First-principles data

crystal & system & theory & remark & Mo 3d5/2 BE (vs. EF, one-point calibration to experiment) [eV] & Mo 3d5/2 core-level shift with respect to the substrate line [eV] & initial-state component of the Mo 3d5/2 binding energy shift with respect to the substrate line [eV] & core-hole screening contribution to the Mo 3d5/2 BE shift relative to the substrate signal [eV] \\
\hline
Mo(110), with half a layer of O in threefold hollows (2×1) & surface Mo atom (bonded to H, O and 10 Mo, and to O of the adsorbate; 1.1 Å below the adsorbate-free surface's top heavy atom) beside reacted CF3COOH (split into C2F3O2 (on Mo) and H (on Mo)), coverage 0.89 per nm² & r²SCAN ΔSCF on r²SCAN+rVV10 geometries & its lab check passed, but had no case like this; other products may be lower & 228.22 & 0.32 & 0.45 & -0.13 \\